{"formula": "Bi2Sn2Hg", "sg": "I4/mmm", "xc": "r²SCAN+rVV10", "magnetic moment per atom [μB per atom]": 0.00}
{"formula": "Cs2Sb4O11", "sg": "C2/m", "xc": "HSE", "magnetic moment per atom [μB per atom]": 0.00}
{"formula": "Rb2OsO2F4", "sg": "I4/mmm", "xc": "rev-vdW-DF2", "magnetic moment per atom [μB per atom]": 0.00}
{"formula": "Rh2LaB2C", "sg": "I4/mmm", "xc": "r²SCAN", "magnetic moment per atom [μB per atom]": 0.00}
{"formula": "ordered ZnTe0.25Se0.5S0.25", "sg": "I-42m", "xc": "r²SCAN+rVV10", "magnetic moment per atom [μB per atom]": 0.00}
{"formula": "VMg2O4", "sg": "I4/mmm", "xc": "r²SCAN", "magnetic moment per atom [μB per atom]": 0.00}
{"formula": "PdTbKO3", "sg": "C2/m", "xc": "HSE", "remark": "4f moments left out", "magnetic moment per atom [μB per atom]": 0.00}
{"formula": "LaRu2C2", "sg": "I4/mmm", "xc": "r²SCAN", "magnetic moment per atom [μB per atom]": 0.00}
{"formula": "VMnGa5", "sg": "Cmmm", "xc": "r²SCAN", "magnetic moment per atom [μB per atom]": 0.42}
{"formula": "CoZr6Sb2", "sg": "P-62m", "xc": "r²SCAN", "magnetic moment per atom [μB per atom]": 0.00}
{"formula": "Pd8Fe3", "sg": "C2/m", "xc": "r²SCAN", "magnetic moment per atom [μB per atom]": 1.11}
{"formula": "Zr2InSe4", "sg": "P2/m", "xc": "r²SCAN+rVV10", "magnetic moment per atom [μB per atom]": 0.00}